[DFT-r2SCAN] LuCuIn3 (I4mm): resistivity times mean free path, ρλ (along c) = 49.58 10⁻¹⁶ Ω m²
[DFT-HSE06] InBSb2 (P-4m2), uniaxially strained by -2% along [100]: volume = 25 Å³/atom
[rVV10] Ti2S2SeTe (P3m1): density of states within about 0.2 eV of the Fermi level = 0.369 states/eV per atom, shear modulus (Hill average) = 20.40 GPa, Young's modulus (Hill average) = 51.66 GPa, elastic constant C11 = 103.9 GPa, elastic constant C12 = 28.17 GPa, elastic constant C13 = 14.90 GPa
[DFT (LDA)] In2Ga3As5 (Imm2) (remark: doubtful: it includes the strain energy of another functional's geometry): energy of formation = -0.3 eV/atom
[r²SCAN+rVV10] Pb4GeSn3 (P2): density of states within about 0.2 eV of the Fermi level = 0.162 states/eV per atom
[WC] HfZrO4 (P-421m), on the lattice of HfTiO4: calculated smallest direct gap = 3.970 eV
[DFT-HSE06] NbTaWMo (Pmmm): volume = 17 Å³/atom
[DFT-HSE06] InFeBr6 (P-1) (remark: doubtful: the result may have an error that comes from the set-up or the analysis): largest spin moment on one atom = 4.090 μB
[DFT-r2SCAN] Ni2Al2Ge (P-3m1): energy of formation = -0.5 eV/atom
[DFT-r2SCAN] MgZnO2 (I4_1/amd): mean lattice thermal conductivity at 300 K = 16.33 W/(m K), lattice thermal conductivity across the c axis at 300 K = 16.84 W/(m K), lattice thermal conductivity along the c axis at 300 K = 15.33 W/(m K), mean lattice thermal conductivity at 300 K with a single isotope of each element = 16.56 W/(m K)
[DFT-r2SCAN] trigonal BaSi2 (P-3m1), at 4 GPa: change in volume = -6.461 %
[DFT-r2SCAN] Cs2Na2Mg4AsP3 (I4mm): energy of formation = -0.8 eV/atom